Computed values

* cubic ZnS (F-43m) with Br on 3.12% of the S sites (8.0×10²⁰ cm⁻³), periodic array of neutral dopants, at the undoped r2SCAN lattice, no spin-orbit coupling: r2SCAN (remark: not checked against measurements; the Fermi level is uncertain; the sampled k-points may miss some valleys) Fermi level position with respect to the conduction band edge (E$_F$ − E$_c$) 1.002 eV
* Ru(CO)$_5$* dissociation to Ru(CO)$_4$* + CO* on CO-precovered Ru(0001) (3.8 CO nm⁻²), in-plane cell area 1.59 nm²: r²SCAN+rVV10//rev-vdW-DF2 (remark: the same calculation in rev-vdW-DF2 missed its lab check on clean surfaces' barriers; the saddle is mainly another motion than the bond's breaking) E$_a$,app (from the gas-phase reactant) -4.83 eV, E$_{TS}$(covered) − E$_{TS}$(clean), both relative to the gas phase 0.40 eV
* freestanding Hf$_{0.5}$Zr$_{0.5}$O$_2$ membrane with (011) faces and 8 cation layers, derived from the polar oIII polymorph (Pca2_1), polar along c, Hf and Zr ordered in alternate layers, after adsorption of 3 HF on each face of the 37 Å² cell: one-shot HSE06 on r²SCAN+rVV10 orbitals and geometries (remark: not checked against measurements; includes the effect of the field from its faces' net charge; the bare film is only metastable) integral adsorption energy per HF, starting from the uncovered film (negative for exothermic uptake) -1.832 eV
* V_O + F near the interface of amorphous Al$_2$O$_3$ on beta-Ga$_2$O$_3$(-201), 5.0 Å deep in a-Al$_2$O$_3$, measured from interface 1: HISS (remark: one site in one model; shallow levels aren't counted) stable charge across the gap of β-Ga2O3 1 e
* the aqueous reaction H2O2 + Zn(OH)(SeH)(H2O)2 → H2O + Zn(OH)(OSeH)(H2O)2, undissociated molecules at 1 mol/L in pure water, no explicit solvent: PBE0-D3(BJ)/SMD//B3LYP-D4 (remark: checked against only a few measurements) free energy of reaction ΔG$_r$ (T = 25 °C) -144.6 kJ/mol
* CTa in Fm-3m, sodium interstitial migration: r2SCAN net atomic charge of Na from Bader analysis, lowest-energy state 0.68 e, Na magnetic moment in the lowest-energy configuration 0 μ_B, ΔV$_{rel}$ (ground state) 17.9 Å^3, shortest Na-C distance in the lowest-energy state 2.06 Å, shortest Na-Ta distance in the lowest-energy state 2.30 Å
* wurtzite ZnO in P63mc, N on O's site next to Na on Zn's site, charge -1, spin 1/2, about C3v symmetry, nucleus: O with 4 Zn at 1.96 to 1.99 Å, 3.29 Å from the atom with the most spin, mean of 6 alike: HSE06 smallest-magnitude principal value of the ¹⁷O hyperfine tensor 1.42 MHz, principal component of A(¹⁷O) with the second-largest magnitude 1.94 MHz, principal component of A(¹⁷O) with the largest absolute value 2.07 MHz, core contribution to the ¹⁷O Fermi contact term -0.09 MHz
* a-In–Ga–Zn–O with cation ratio In:Ga:Zn = 1:3:2, nearest metal to an H on metal at interstitial H (charge -1): r2SCAN (remark: such values missed their lab check, which had only other elements; a learned potential made the glass; some sites include a lasting rearrangement of the glass; most sites probably have a lower form) mean abs(C_Q) of ¹¹⁵In over 5 sites where the atom is In 242 MHz, min. absolute ¹¹⁵In QCC (C_Q, 5 In sites) 79 MHz, ¹¹⁵In C_Q magnitude (max. of 5 In sites) 380 MHz, 1σ spread in the magnitude of C_Q(¹¹⁵In) across 5 In sites 117 MHz
* ZrSSe (S-Zr-Se from the top) on PtSe$_2$ in the AbC BcA stacking, stacking listed bottom to top, anions in uppercase, layers strained to a common in-plane lattice constant: optB86b-vdW (remark: not checked against measurements; sensitive to the choice of valence shells) bilayer energy minus that of the AbC AbC stacking sequence 34.20 meV per unit cell, interlayer gap Δz between the interfacial atomic planes 3.100 Å
* wurtzite AlN co-doped with Sr (4.17% of cation sites) and Ti (4.17% of cation sites), no applied stress, one quasirandom Al$_{44}$Sr$_2$Ti$_2$N$_{48}$ supercell, single-domain homogeneous reversal by way of the h-BN-type structure: r2SCAN (remark: the same calculation in r2SCAN+rVV10 missed its lab check; real films switch at far lower fields) ideal coercive field from the steepest point of the switching energy profile, forward 30.4 MV/cm, backward intrinsic coercive field (maximum-slope estimate from the switching path) 31.0 MV/cm
* LiF(100) surface, ligand transfer F* + SiHCl(CH3)2 → H* + SiFCl(CH3)2, which hands H to a top Li atom (originally bonded to 5 F), surface area of 1.18 nm² per cell: r²SCAN+rVV10 (remark: the saddle may be that of another motion) hydrogen-lithium distance in the transition-state geometry, for the bond that forms 1.73 Å, silicon-fluorine distance in the transition-state geometry, for the bond that forms 1.66 Å, interatomic Si-H distance in the activated complex (bond cleaved by the reaction) 3.32 Å, interatomic F-Li distance in the activated complex (bond cleaved by the reaction) 2.65 Å, lower bound on the imaginary frequency of the transition state 65 cm^-1
* saturated GaN(10-10) with one Ga–NH$_2$ bond per topmost Ga and one N–H bond per topmost N, band of the Hf-Cl stretch of Cl bonded to Hf (one mode per cell) at the reacting site after the step N-H* + HfCl4 → N-HfCl3* + HCl, in-plane cell area of 1.0 nm²: rev-vdW-DF2 (remark: the product may have lower forms) wave number (harmonic) 360 cm^-1